[r2SCAN] tetragonal V2RuB2 in P4/mbm, (201) slab: surface energy = 2.9 J/m2
[r2SCAN] yuanjiangite (AuSn), (10-11) slab: surface energy = 0.7 J/m2
[r2SCAN] monoclinic Ge(SeO3)2 in P21/c, (011) slab: surface energy = 0.6 J/m2
[r2SCAN] orthorhombic Y3Au in Pnma, (301) slab: surface energy = 1.1 J/m2
[r2SCAN] hexagonal Ba5Ru2O10 in P63/mmc, (11-20) slab: surface energy = 0.7 J/m2
[r2SCAN] ZnSn(BO3)2 in R-3, (10-17) surface: surface energy = 1.0 J/m2
[r2SCAN] SrLaMgRuO6 in Pc, (010) surface: surface energy = 1.4 J/m2
[r2SCAN+U] orthorhombic MnGa2F6 in Pnma, (010) slab: surface energy = 0.4 J/m2